DFT results

RPBE//r²SCAN+rVV10 gives the removal of one surface atom as GeH(g) on initially bare Si0.5Ge0.5(100), with buckled dimers (p(2×2)), after adsorbing 1.6 HCl per nm² (simulation cell with a 1.23 nm² cross-section parallel to the surface) (remark: not checked against measurements; an upper bound; one random arrangement of the alloy) a lowest removal energy found among the sites, with any ligands supplied by the surface of 5.10 eV.